1. C3H6ClN3 (P21/c, No. 14): r2SCAN+rVV10 average C Bader charge 0.63 e, average H Bader charge 0.33 e, average N Bader charge -1.02 e, average Cl Bader charge -0.77 e
2. Li3BN2 (P42/mnm): DFT-r2SCAN average Li Bader charge 0.88 e, average B Bader charge 2.11 e, average N Bader charge -2.38 e
3. AlCuPdPt (Pmmm, No. 47): DFT-r2SCAN average Pd Bader charge -0.77 e, average Pt Bader charge -1.44 e, average Cu Bader charge 0.20 e, average Al Bader charge 2.01 e
4. Ca4Ga5Sc (P4/mmm, No. 123): DFT-r2SCAN average Ca Bader charge 1.30 e, average Sc Bader charge 1.41 e, average Ga Bader charge -1.32 e